Fr₂AgCmBr₆ (Fm3̄m, No. 225) / r2SCAN+rVV10 shifted to the HSE06 gap / E_onset (direct absorption, α = 10/μm): 5.90 eV / direct optical absorption coefficient α at λ = 589 nm: 0.00 per μm / ideal PCE at 0.5 μm absorber thickness (direct transitions only): 0.0 %
Ca₄Al₆O₁₂Te (I4̄3m, No. 217) / r2SCAN shifted to the HSE06 gap / E_onset (direct absorption, α = 10/μm): 5.23 eV / direct optical absorption coefficient α at λ = 589 nm: 0.00 per μm / ideal PCE at 0.5 μm absorber thickness (direct transitions only): 0.0 %
MgSO₄ (F4̄3m, No. 216) / r2SCAN shifted to the HSE06 gap / E_onset (direct absorption, α = 10/μm): 9.70 eV / direct optical absorption coefficient α at λ = 589 nm: 0.00 per μm / ideal PCE at 0.5 μm absorber thickness (direct transitions only): 0.0 %
BaCrOsO6 (P312) / r2SCAN shifted to the HSE06 gap / E_onset (direct absorption, α = 10/μm): 1.33 eV / ideal PCE at 0.5 μm absorber thickness (direct transitions only): 23.0 %
cubic CsSrCl3 (Pm-3m) / r2SCAN+rVV10 shifted to the HSE06 gap / E_onset (direct absorption, α = 10/μm): 7.45 eV / direct optical absorption coefficient α at λ = 589 nm: 0.00 per μm / ideal PCE at 0.5 μm absorber thickness (direct transitions only): 0.0 %
Cs₂GeCl₆ (Fm3̄m, No. 225) / r2SCAN+rVV10 shifted to the HSE06 gap / E_onset (direct absorption, α = 10/μm): 4.68 eV / direct optical absorption coefficient α at λ = 589 nm: 0.00 per μm / ideal PCE at 0.5 μm absorber thickness (direct transitions only): 0.1 %
CaV₄O₆ (P2₁/m, No. 11) / r2SCAN+U shifted to the HSE06 gap / E_onset (direct absorption, α = 10/μm): 0.78 eV / ideal PCE at 0.5 μm absorber thickness (direct transitions only): 12.1 %
NaPdH₂F₈ (P1̄, No. 2) / r2SCAN+rVV10 shifted to the HSE06 gap / E_onset (direct absorption, α = 10/μm): 1.73 eV / ideal PCE at 0.5 μm absorber thickness (direct transitions only): 21.4 %
Fr₂YAgI₆ (Fm3̄m, No. 225) / r2SCAN+rVV10 shifted to the HSE06 gap / E_onset (direct absorption, α = 10/μm): 4.00 eV / direct optical absorption coefficient α at λ = 589 nm: 0.00 per μm / ideal PCE at 0.5 μm absorber thickness (direct transitions only): 0.1 %
Rb₆BaBr₈ (Fm3̄m, No. 225) / r2SCAN+rVV10 shifted to the HSE06 gap / E_onset (direct absorption, α = 10/μm): 6.45 eV / direct optical absorption coefficient α at λ = 589 nm: 0.00 per μm / ideal PCE at 0.5 μm absorber thickness (direct transitions only): 0.0 %
LiBa₄Np₃O₁₂ (Im3̄m, No. 229) / r2SCAN shifted to the HSE06 gap / E_onset (direct absorption, α = 10/μm): 3.25 eV / direct optical absorption coefficient α at λ = 589 nm: 0.00 per μm / ideal PCE at 0.5 μm absorber thickness (direct transitions only): 3.9 %
Ba₂LaTaO₆ (Fm3̄m, No. 225) / r2SCAN shifted to the HSE06 gap / E_onset (direct absorption, α = 10/μm): 5.98 eV / direct optical absorption coefficient α at λ = 589 nm: 0.00 per μm / ideal PCE at 0.5 μm absorber thickness (direct transitions only): 0.0 %